amorphous-phase InGaZnO4, O atom (bonded to 3 In; 3.08 Å from the defect) at an O vacancy (charge 0; the missing O was bonded to 3 In and 1 Zn; nearest metals In at 1.3 Å, In at 2.1 Å, Zn at 2.2 Å, In at 2.9 Å and Ga at 3.0 Å)
functional: DFT (r2SCAN)
remark: not checked against measurements; a learned potential made the glass; with the core hole its sign may differ
initial-state O 1s binding energy relative to the average for oxygen in the defect-free film: -0.01 eV
initial-state O 1s core-level shift (CLS) from the same atom's binding energy in the pristine structure: 0.10 eV